First-principles data

Within PBE+D3(BJ), a 2D form of TiSSe (space group #164) (2-layer) is found to have an ionization energy of 6.2 eV.